When Br1 Cu2 I1 (space group I-42d) is calculated with r2SCAN+rVV10, the distance between the nearest copper and bromine atoms is 2.46 Å and the distance between the nearest copper and iodine atoms is 2.57 Å.
When C5H5F3N2O3 (space group P2_1/c) is calculated with r2SCAN+rVV10, the distance between the nearest hydrogen and oxygen atoms is 0.97 Å, the distance between the nearest hydrogen and nitrogen atoms is 1.03 Å, the distance between the nearest carbon and hydrogen atoms is 1.08 Å, the distance between the nearest carbon and oxygen atoms is 1.23 Å, the distance between the nearest carbon and fluorine atoms is 1.33 Å and the d_NN(C–C) is 1.35 Å.
We ran r²SCAN on Ag5 Sb1 Zn1 (space group P4/mmm) and found that its d_NN(Ag–Ag) is 2.85 Å, its distance between the nearest silver and zinc atoms is 2.85 Å and its distance between the nearest silver and antimony atoms is 2.91 Å.
When Mg11Ni4Sn9 (space group Cmmm) is calculated with r²SCAN, the distance between the nearest nickel and tin atoms is 2.54 Å, the distance between the nearest magnesium and nickel atoms is 2.66 Å, the distance between the nearest magnesium and tin atoms is 2.94 Å and the d_NN(Mg–Mg) is 3.00 Å.
We ran r²SCAN on Ag2 S6 U1 Y2 (space group C2/m) and found that its distance between the nearest silver and sulfur atoms is 2.46 Å, its distance between the nearest uranium and sulfur atoms is 2.71 Å and its distance between the nearest yttrium and sulfur atoms is 2.74 Å.
When Ce1 N4 Th2 (space group Pbam) is calculated with r²SCAN, the distance between the nearest thorium and nitrogen atoms is 2.33 Å and the distance between the nearest cerium and nitrogen atoms is 2.40 Å.
When Nb2MnFe5B2 (space group P4/mbm) is calculated with r²SCAN, the distance between the nearest iron and boron atoms is 2.10 Å, the distance between the nearest niobium and boron atoms is 2.45 Å and the distance between the nearest manganese and iron atoms is 2.47 Å.
When Ag1 Cu2 F8 La1 (space group I-4) is calculated with r²SCAN, the distance between the nearest copper and fluorine atoms is 1.88 Å, the distance between the nearest lanthanum and fluorine atoms is 2.40 Å and the distance between the nearest silver and fluorine atoms is 2.51 Å.
When Au1 Sr1 Te3 Y1 (space group Pnma) is calculated with r2SCAN+rVV10, the distance between the nearest gold and tellurium atoms is 2.80 Å, the distance between the nearest yttrium and tellurium atoms is 3.02 Å and the distance between the nearest strontium and tellurium atoms is 3.32 Å.
We ran r²SCAN on SrLa3Ag4 (space group P4/mmm) and found that its distance between the nearest lanthanum and silver atoms is 3.27 Å and its distance between the nearest strontium and silver atoms is 3.36 Å.
We ran r2SCAN+rVV10 on C8H8Ag2CoN6O11 (space group P-1) and found that its distance between the nearest oxygen and hydrogen atoms is 0.97 Å, its distance between the nearest carbon and oxygen atoms is 1.23 Å, its d_NN(N–N) is 1.32 Å, its distance between the nearest carbon and nitrogen atoms is 1.34 Å, its distance between the nearest cobalt and oxygen atoms is 2.05 Å and its distance between the nearest silver and nitrogen atoms is 2.14 Å.
When MgMn2Si4O12 (space group C2) is calculated with r2SCAN+U, the distance between the nearest silicon and oxygen atoms is 1.59 Å, the distance between the nearest manganese and oxygen atoms is 1.86 Å and the distance between the nearest magnesium and oxygen atoms is 2.08 Å.
We ran r2SCAN+rVV10 on Nb1 S4 Te1 (space group P-1) and found that its d_NN(S–S) is 2.04 Å, its distance between the nearest tellurium and sulfur atoms is 2.45 Å and its distance between the nearest niobium and sulfur atoms is 2.56 Å.
When Cs3 Nd2 Pr1 Te6 (space group C2/m) is calculated with r2SCAN+rVV10, the distance between the nearest neodymium and tellurium atoms is 3.19 Å, the distance between the nearest praseodymium and tellurium atoms is 3.21 Å and the distance between the nearest cesium and tellurium atoms is 3.78 Å.
We ran r2SCAN+rVV10 on Br8 Pu1 Zn2 (space group C2/m) and found that its distance between the nearest zinc and bromine atoms is 2.29 Å and its distance between the nearest plutonium and bromine atoms is 2.78 Å.
We ran r²SCAN on TlNiPaS3 (space group Cmcm) and found that its distance between the nearest nickel and sulfur atoms is 2.25 Å, its distance between the nearest protactinium and sulfur atoms is 2.65 Å and its distance between the nearest thallium and sulfur atoms is 3.27 Å.
When B1 La1 Ni3 (space group Imma) is calculated with r²SCAN, the distance between the nearest nickel and boron atoms is 2.00 Å and the distance between the nearest lanthanum and boron atoms is 2.98 Å.
When Ag2 Al1 F8 Na1 (space group C2/m) is calculated with r²SCAN, the distance between the nearest aluminum and fluorine atoms is 1.81 Å, the distance between the nearest silver and fluorine atoms is 2.03 Å and the distance between the nearest sodium and fluorine atoms is 2.20 Å.
We ran r²SCAN on Be1 N4 Sr1 Zr2 (space group Cmcm) and found that its distance between the nearest beryllium and nitrogen atoms is 1.72 Å, its distance between the nearest zirconium and nitrogen atoms is 2.18 Å and its distance between the nearest strontium and nitrogen atoms is 2.65 Å.
We ran r²SCAN on La2AgIn3 (space group Cm) and found that its distance between the nearest silver and indium atoms is 2.82 Å, its d_NN(In–In) is 2.89 Å, its distance between the nearest lanthanum and indium atoms is 3.36 Å and its distance between the nearest lanthanum and silver atoms is 3.37 Å.
We ran r²SCAN on Ga1 Zn3 Zr3 (space group Imm2) and found that its distance between the nearest zinc and gallium atoms is 2.46 Å, its d_NN(Zn–Zn) is 2.47 Å, its distance between the nearest zirconium and zinc atoms is 2.87 Å and its distance between the nearest zirconium and gallium atoms is 2.93 Å.
We ran r²SCAN on CuNiS2 (space group I-42d) and found that its distance between the nearest nickel and sulfur atoms is 2.19 Å and its distance between the nearest copper and sulfur atoms is 2.26 Å.
We ran r²SCAN on Pb3 Pd2 Rh1 Y2 Yb1 (space group Amm2) and found that its distance between the nearest rhodium and lead atoms is 2.81 Å, its distance between the nearest palladium and lead atoms is 2.89 Å, its distance between the nearest yttrium and palladium atoms is 3.03 Å and its distance between the nearest ytterbium and palladium atoms is 3.08 Å.
When Ge1 Na1 O3 Rb1 (space group Pna2_1) is calculated with r²SCAN, the distance between the nearest germanium and oxygen atoms is 1.71 Å, the distance between the nearest sodium and oxygen atoms is 2.26 Å and the distance between the nearest rubidium and oxygen atoms is 2.90 Å.